Calculated properties

Compound	Space group	Case	Theory	Remark	Result
Hf2SnSe4Te2	P3m1	Ta replacing Hf (next to 6 Se), 1/8 substitution	r2SCAN+D3(BJ)	-	density of states within about 0.4 eV of the Fermi energy 0.257 states/eV per atom
Sc4RhPd3	P4/mmm	Ag replacing Pd (next to 6 Pd and 8 Sc), 1/12 substitution	PBEsol	-	energy of substitution 1.20 eV
YGaCl4	C2/m	-	BEEF-vdW	-	computed energy band gap 3.26 eV
MgHfZn2	Fm-3m	-	PET-OMat-S (machine-learned potential)	-	longitudinal wave velocity of the polycrystalline aggregate 4.173 km s⁻¹; shear sound speed (polycrystalline) 2.280 km s⁻¹; elastic Debye temperature θ_D 291.0 K
La2Rh2Ga	Cmce	(110) surface, 10.1 Å film	vdW-DF2	doubtful: it includes the strain energy of another functional's geometry	surface energy 1.06 J/m²
Co2AgCu	I4/mmm	Au substituting for Cu, 1 in 9	BEEF-vdW	-	density of states within about 0.4 eV of the Fermi energy 1.084 states/eV per atom; near-E_F spin polarization -74.40 %; total spin moment per cell 30.27 μ_B; largest on-site spin moment 1.718 μ_B
Sb2OS2	C2/m	-	WC	-	formation energy from the elements -0.69 eV per atom
Ru2CoNi2Al3	R3m	(11-20) surface, film 8.2 angstroms in thickness	BLYP	doubtful: it includes the strain energy of another functional's geometry	surface energy 1.50 J/m²
Pb3SnSe2Te2	Cm	-	HISS	-	computed energy band gap 0.89 eV
Sc5SiSe2S2	C2/m	-	LDA	-	average volume per atom 18.2 Å3/atom
ordered Ba0.5Sr0.5Al	Cmcm	(110) surface, film 13.1 angstroms in thickness	PET-OMAD-S (machine-learned potential)	-	surface energy 0.57 J/m²
Pt3TeS4Se	R3	-	r2SCAN+D3(BJ)	-	average volume per atom 20.0 Å3/atom